Computed values

When Pd5ZnS in P4/mmm, #123 is calculated with r2SCAN, the mean interband contribution to Im ε between 800 and 2500 nm is 46.4, the mean absorption cross section per unit volume of a small sphere in water at wavelengths from 700 to 1350 nm is 2.9 μm² per μm³ and the mean absorption cross section per unit volume of a small sphere in water at wavelengths from 400 to 700 nm is 16.0 μm² per μm³.
We ran r2SCAN on Ti2TaN3 in P63/mmc, #194 and found that its mean interband contribution to Im ε between 800 and 2500 nm is 53.0, its mean absorption cross section per unit volume of a small sphere in water at wavelengths from 700 to 1350 nm is 4.1 μm² per μm³ and its mean absorption cross section per unit volume of a small sphere in water at wavelengths from 400 to 700 nm is 30.7 μm² per μm³.
We ran r2SCAN on Ti3Cu2O in P4132, #213 and found that its mean interband contribution to Im ε between 800 and 2500 nm is 45.6, its mean absorption cross section per unit volume of a small sphere in water at wavelengths from 700 to 1350 nm is 5.5 μm² per μm³ and its mean absorption cross section per unit volume of a small sphere in water at wavelengths from 400 to 700 nm is 15.4 μm² per μm³.
When Ti4CO3 in Pm-3m is calculated with r2SCAN, the mean interband contribution to Im ε between 800 and 2500 nm is 42.5, the mean absorption cross section per unit volume of a small sphere in water at wavelengths from 700 to 1350 nm is 2.4 μm² per μm³ and the mean absorption cross section per unit volume of a small sphere in water at wavelengths from 400 to 700 nm is 41.5 μm² per μm³.
When Ag3In8Ga in C2, #5 is calculated with r2SCAN, the mean interband contribution to Im ε between 800 and 2500 nm is 82.9, the mean absorption cross section per unit volume of a small sphere in water at wavelengths from 700 to 1350 nm is 2.0 μm² per μm³ and the mean absorption cross section per unit volume of a small sphere in water at wavelengths from 400 to 700 nm is 7.8 μm² per μm³.
When Zr3Nb2 in R-3m, #166 is calculated with r2SCAN, the mean interband contribution to Im ε between 800 and 2500 nm is 55.6, the mean absorption cross section per unit volume of a small sphere in water at wavelengths from 700 to 1350 nm is 3.8 μm² per μm³ and the mean absorption cross section per unit volume of a small sphere in water at wavelengths from 400 to 700 nm is 15.4 μm² per μm³.
We ran r2SCAN on Hf6N5 in C2/m, #12 and found that its mean interband contribution to Im ε between 800 and 2500 nm is 40.6, its mean absorption cross section per unit volume of a small sphere in water at wavelengths from 700 to 1350 nm is 4.1 μm² per μm³ and its mean absorption cross section per unit volume of a small sphere in water at wavelengths from 400 to 700 nm is 18.0 μm² per μm³.
We ran r2SCAN on TiW4 in R-3m, #166 and found that its mean interband contribution to Im ε between 800 and 2500 nm is 51.3, its mean absorption cross section per unit volume of a small sphere in water at wavelengths from 700 to 1350 nm is 3.7 μm² per μm³ and its mean absorption cross section per unit volume of a small sphere in water at wavelengths from 400 to 700 nm is 11.3 μm² per μm³.
We ran r2SCAN on Nb2ON2F in P-1, #2 and found that its mean interband contribution to Im ε between 800 and 2500 nm is 11.3, its mean absorption cross section per unit volume of a small sphere in water at wavelengths from 700 to 1350 nm is 12.1 μm² per μm³ and its mean absorption cross section per unit volume of a small sphere in water at wavelengths from 400 to 700 nm is 7.1 μm² per μm³.
We ran r2SCAN on Bi3TiO7 in C2221 and found that its mean interband contribution to Im ε between 800 and 2500 nm is 4.0, its mean absorption cross section per unit volume of a small sphere in water at wavelengths from 700 to 1350 nm is 5.8 μm² per μm³ and its mean absorption cross section per unit volume of a small sphere in water at wavelengths from 400 to 700 nm is 3.8 μm² per μm³.
When Pr2ZnSb4 in P-4m2, #115 is calculated with r2SCAN, the mean interband contribution to Im ε between 800 and 2500 nm is 14.3, the mean absorption cross section per unit volume of a small sphere in water at wavelengths from 700 to 1350 nm is 7.7 μm² per μm³ and the mean absorption cross section per unit volume of a small sphere in water at wavelengths from 400 to 700 nm is 13.2 μm² per μm³.
We ran r2SCAN on Na2PtIn in F-43m, #216 and found that its mean interband contribution to Im ε between 800 and 2500 nm is 26.1, its mean absorption cross section per unit volume of a small sphere in water at wavelengths from 700 to 1350 nm is 3.6 μm² per μm³ and its mean absorption cross section per unit volume of a small sphere in water at wavelengths from 400 to 700 nm is 36.1 μm² per μm³.
We ran r2SCAN on Sc4CO3 in R-3m, #166 and found that its mean interband contribution to Im ε between 800 and 2500 nm is 13.5, its mean absorption cross section per unit volume of a small sphere in water at wavelengths from 700 to 1350 nm is 12.8 μm² per μm³ and its mean absorption cross section per unit volume of a small sphere in water at wavelengths from 400 to 700 nm is 36.9 μm² per μm³.
When Na4RuSi in P4/nmm, #129 is calculated with r2SCAN, the mean interband contribution to Im ε between 800 and 2500 nm is 16.7, the mean absorption cross section per unit volume of a small sphere in water at wavelengths from 700 to 1350 nm is 5.9 μm² per μm³ and the mean absorption cross section per unit volume of a small sphere in water at wavelengths from 400 to 700 nm is 66.1 μm² per μm³.
We ran r2SCAN+rVV10 on LaSnS in P4/nmm and found that its mean interband contribution to Im ε between 800 and 2500 nm is 5.6, its mean absorption cross section per unit volume of a small sphere in water at wavelengths from 700 to 1350 nm is 5.8 μm² per μm³ and its mean absorption cross section per unit volume of a small sphere in water at wavelengths from 400 to 700 nm is 23.1 μm² per μm³.
When B2 WMo is calculated with r2SCAN, the mean interband contribution to Im ε between 800 and 2500 nm is 37.0, the mean absorption cross section per unit volume of a small sphere in water at wavelengths from 700 to 1350 nm is 4.7 μm² per μm³ and the mean absorption cross section per unit volume of a small sphere in water at wavelengths from 400 to 700 nm is 9.6 μm² per μm³.
When fluorite-type PtIn2 is calculated with r2SCAN, the mean interband contribution to Im ε between 800 and 2500 nm is 19.9, the mean absorption cross section per unit volume of a small sphere in water at wavelengths from 700 to 1350 nm is 1.9 μm² per μm³ and the mean absorption cross section per unit volume of a small sphere in water at wavelengths from 400 to 700 nm is 27.1 μm² per μm³.
We ran r2SCAN on ThMgNi4 in F-43m, #216 and found that its mean interband contribution to Im ε between 800 and 2500 nm is 52.9, its mean absorption cross section per unit volume of a small sphere in water at wavelengths from 700 to 1350 nm is 4.7 μm² per μm³ and its mean absorption cross section per unit volume of a small sphere in water at wavelengths from 400 to 700 nm is 15.3 μm² per μm³.
We ran r2SCAN on La4InO3 in P63/mmc, #194 and found that its mean interband contribution to Im ε between 800 and 2500 nm is 38.7, its mean absorption cross section per unit volume of a small sphere in water at wavelengths from 700 to 1350 nm is 6.7 μm² per μm³ and its mean absorption cross section per unit volume of a small sphere in water at wavelengths from 400 to 700 nm is 39.6 μm² per μm³.
When TiMoRe2 in R3m is calculated with r2SCAN, the mean interband contribution to Im ε between 800 and 2500 nm is 75.6, the mean absorption cross section per unit volume of a small sphere in water at wavelengths from 700 to 1350 nm is 3.0 μm² per μm³ and the mean absorption cross section per unit volume of a small sphere in water at wavelengths from 400 to 700 nm is 9.4 μm² per μm³.
We ran r2SCAN on Cu37Ga9Si6 in R3m and found that its mean interband contribution to Im ε between 800 and 2500 nm is 63.3, its mean absorption cross section per unit volume of a small sphere in water at wavelengths from 700 to 1350 nm is 2.8 μm² per μm³ and its mean absorption cross section per unit volume of a small sphere in water at wavelengths from 400 to 700 nm is 13.4 μm² per μm³.
When Ta2Zn3Ga14Ge in R-3m, #166 is calculated with r2SCAN, the mean interband contribution to Im ε between 800 and 2500 nm is 80.3, the mean absorption cross section per unit volume of a small sphere in water at wavelengths from 700 to 1350 nm is 2.2 μm² per μm³ and the mean absorption cross section per unit volume of a small sphere in water at wavelengths from 400 to 700 nm is 6.9 μm² per μm³.
We ran r2SCAN on Hf3C2N in P-3m1, #164 and found that its mean interband contribution to Im ε between 800 and 2500 nm is 10.7, its mean absorption cross section per unit volume of a small sphere in water at wavelengths from 700 to 1350 nm is 14.0 μm² per μm³ and its mean absorption cross section per unit volume of a small sphere in water at wavelengths from 400 to 700 nm is 16.8 μm² per μm³.
When Mn2Al in I4/mmm, #139 is calculated with r2SCAN, the mean interband contribution to Im ε between 800 and 2500 nm is 28.8, the mean absorption cross section per unit volume of a small sphere in water at wavelengths from 700 to 1350 nm is 4.7 μm² per μm³ and the mean absorption cross section per unit volume of a small sphere in water at wavelengths from 400 to 700 nm is 14.4 μm² per μm³.